DFT results

Task: estimate the GGA-PBEsol result for the (001) surface of C49 TiSi2 (Cmcm) (8.9 Å film).
Answer: average distance from each atom to its closest neighbor 2.469 Å, slab thickness d between the centres of the outermost atoms 7.351 Å and minimum distance between any two atoms 2.371 Å

Task: estimate the mBJ result for the Zr_Sc defect in ScAl₃O₆ (R3) (1 out of 4).
Answer: calculated largest spacing between adjacent energy levels near the Fermi level 5.445 eV and calculated energy gap between occupied and unoccupied states 0.739 eV

Q: What does r²SCAN give for a vanadium atom occupying a Cd lattice site in ordered Mg₀.₅Cd₀.₅Te (R3m) (1 out of 7) (remark: doubtful)?
A: The net spin magnetisation per cell is 3 μ_B and the maximum local spin moment is 2.582 μ_B.

Q: What does r²SCAN give for the N_C defect (next to 3 Nb and 3 Ta) in Ti₂NbTa₂C₅ (R3m) (20% N doping)?
A: The cell parameter a is 3.120 Å, the length of lattice vector c is 38.15 Å, the average distance from the dopant site to its 6 nearest neighbors is 2.247 Å and the volume change per atom is -0.798 %.